Computed values

At the r2SCAN+D3 level, HfS3 (space group P21/m) shows a volume per atom of 20 A^3/atom.
According to DFT (r2SCAN), B4 MgSe has a volume per atom of 26 A^3/atom.